r²SCAN run on Fe3Ni [Fm-3m], (311) surface finished: WF = 4.08 eV
r²SCAN+rVV10 run on Mo2MnB2 (310) surface [No. 127] finished: WF = 4.39 eV
r²SCAN run on Ta6IrAu [Pm-3], (201) surface finished: WF = 4.29 eV
r²SCAN run on Zr2SnO2 (105) surface [No. 139] finished: WF = 4.19 eV
r²SCAN run on YMn4C4 (110) surface [No. 87] finished: WF = 1.82 eV
r²SCAN run on Fe6SiB [P21/m], (120) surface finished: WF = 4.54 eV
r²SCAN run on Mn4Si2B (001) surface [No. 139] finished: WF = 4.10 eV
PBEsol run on Nb8V10Sn5SbH2 (123) surface [No. 47] finished: WF = 4.02 eV
r²SCAN run on CoIr2 (10-10) surface [No. 186] finished: WF = 5.27 eV
r²SCAN run on Th2NiP2 [P63/mmc], (10-12) surface, no spin finished: WF = 2.88 eV
r²SCAN run on NbFeCoGa [F-43m], (210) surface finished: WF = 4.16 eV
r²SCAN run on Ta3O (20-25) surface [No. 167] finished: WF = 3.85 eV
r²SCAN run on Sr10Ni5O19 (100) surface [No. 12] finished: WF = 3.51 eV
r²SCAN run on Zr2O2Te (103) surface [No. 139] finished: WF = 3.00 eV
r²SCAN run on NiPt (112) surface [No. 141] finished: WF = 5.15 eV
PBEsol run on Mg2Pd2H (221) surface [No. 64] finished: WF = 4.18 eV
r²SCAN run on V2Fe4BeSi [P4/mmm], (113) surface, no spin finished: WF = 4.46 eV
r²SCAN run on Fe3GaSb2 (0001) surface [No. 191] finished: WF = 4.66 eV
r²SCAN run on MnTe2 (010) surface [No. 58] finished: WF = 4.41 eV
r²SCAN run on PaOs3B (11-22) surface [No. 187] finished: WF = 4.25 eV
r²SCAN run on Zr4IrSi4 [C2/m], (001) surface finished: WF = 3.79 eV
PBEsol run on Sc2Fe3Si (10-11) surface [No. 194] finished: WF = 3.33 eV
r²SCAN run on MgTi4Mn2 (11-26) surface [No. 166] finished: WF = 3.50 eV
r²SCAN run on Zr3Ti2Fe2Pd4Sn5 (101) surface [No. 137] finished: WF = 4.20 eV